1. orthorhombic NiPtSi2 [Pmn2_1, No. 31], Fe substituting for Ni, dopant: Fe, 25%: r²SCAN DOS near E_F (about ±0.4 eV) 0.272 states/eV per atom
2. PbSiGe2 [P3m1], neutral Pb vacancy (next to 3 Ge and 1 Si), 32-atom cell: PBE (remark: doubtful) DOS near E_F (about ±0.4 eV) 0.264 states/eV per atom
3. hexagonal LaRhSn [P-62m, No. 189]: PBEsol DOS near E_F (about ±0.4 eV) 0.604 states/eV per atom
4. C15 Pt2Y, neutral N interstitial, 24-atom host supercell: r²SCAN DOS near E_F (about ±0.4 eV) 0.528 states/eV per atom